[ωB97M-V//ωB97X-D3(BJ)] gas-phase dissociation GeHMe2Cl → GeHMe2 + Cl (remark: not checked against measurements): bond cleavage energy at 0 K = 4.39 eV
[HSE06 on r2SCAN geometries] amorphous InGaZnO4, Zn atom (bonded to 5 O at 1.94 to 2.16 Å), undefected host, quenched structure no. 2 (remark: such values missed their lab check; a learned potential made the glass): C_Q (e²qQ/h) of ⁶⁷Zn = -20.7 MHz
[rev-vdW-DF2//r2SCAN+rVV10] Si(111), with one H on each top Si atom, etch step (*Si)2SiF2 + F(g) → (*Si)SiF3 + *Si• (F• breaking the Si-Si back bond; once the site has reacted with 1 HF), 1.15 nm² cell (remark: not checked against measurements; its electronic state is in doubt; the path was followed in a higher electronic state): product energy with respect to the separated reactants = -4.17 eV
[B2GP-PLYP-D3(BJ)//ωB97X-D3(BJ)] gas-phase dissociation CuCl(C2Me2) → CuCl + MeC≡CMe, C2Me2: 2-butyne (remark: not checked against measurements): bond cleavage energy at 0 K = 1.88 eV
[r2SCAN + transition-state theory with r2SCAN vibrations] pentamolybdenum trisilicide (I4/mcm), V_Si (remark: this method missed its lab check on diffusion in compounds): base-10 logarithm of the c-axis defect diffusivity in cm²/s at 300 °C = -11.0
[r2SCAN+rVV10//rev-vdW-DF2] Ti(CH3C(CH2)CH3)(N(CH3)2)2Cl adsorbed on Al-terminated Al3Ti(110) (remark: the same calculation in rev-vdW-DF2 missed its lab check): E_f [Ti(s)/CH4(g)/NH3(g)/HCl(g)/H2(g) references] = 3.16 eV
[ωB97M-V//ωB97X-D3(BJ)] gas-phase dissociative electron attachment e⁻ + SiCl(OEt) → Si(OEt)⁻ + Cl (remark: not checked against measurements): thermochemical threshold at 0 K = 4.41 eV
[LAK ΔSCF on r2SCAN geometries] a-InGaZnO (In:Ga:Zn = 2:1:3), O atom (of those within 4 Å) whose 1s level changes most at interstitial H (charge -1) (remark: not checked against measurements; a learned potential made the glass; some sites aren't minima in HSE06; some sites include a lasting rearrangement of the glass; most sites probably have a lower form): 1σ spread of the O 1s core-level binding-energy shift over 8 sites = 0.28 eV